Computed values

## Ti₃SnS₈ in P-3m1, two-dimensional crystal, 2 layers
PBE+D3(BJ) results
cleavage energy: 0.47 J/m2

## La2Mg5Cd3 in C222
DFT (PBEsol) results
electronic density of states near the Fermi level (within about 0.4 eV): 0.724 states/eV per atom

## ordered AlSb₀.₅As₀.₅ in Pmc2₁
PET-OMAD-S (machine-learned potential) results
cell volume per atom: 25.8 Å3/atom

## MoReS₂Te₂ in Imm2
DFT (PBEsol) results
electronic density of states near the Fermi level (within about 0.4 eV): 0.399 states/eV per atom

## N-melilite (Y₂Si₃N₄O₃)
DFT (PBE) results
theoretical largest energy gap near the Fermi level: 2.840 eV
theoretical highest occupied to lowest unoccupied eigenvalue gap: 2.840 eV

## K4PtGeF12 in P-3m1, neutral H interstitial, 36-atom cell
DFT (PBEsol) results
max. displacement of host atoms: 0.727 Å

## ordered Mg₀.₂₅Cd₀.₇₅S in R3m, magnesium-site copper, 1 in 4
DFT (PBEsol) results
a-axis length: 4.080 Å
c-axis length: 39.76 Å
avg. dopant–NN distance (4 neighbors): 2.324 Å
relative change in mean atomic volume: -1.571 %

## ordered Cd₀.₅Zn₀.₅S in R3m
PET-OMAD-S (machine-learned potential) results
cell volume per atom: 21.9 Å3/atom

## ordered Ba₀.₅Sr₀.₅NbO₃ in P4/mmm, neutral oxygen vacancy (6-fold site), 30-atom cell
DFT (PBE) results
electronic density of states near the Fermi level (within about 0.4 eV): 0.294 states/eV per atom

## ThAu₂Al₂ in P4/nmm, neutral gold-on-thorium antisite, 30-atom cell, from the pure elements
optB86b-vdW results
remark: doubtful: it includes the strain energy of another functional's geometry
defect formation energy: 3.68 eV

## Ti₂NbCN₂ in P3m1, neutral carbon vacancy, 24-atom cell, from the pure elements
DFT (PBEsol) results
defect formation energy: 0.98 eV

## tetragonal BaFe₂As₂, (101) surface, 7.6 Å film
r²SCAN+rVV10 results
remark: doubtful
electronic density of states near the Fermi level (within about 0.2 eV): 0.946 states/eV per atom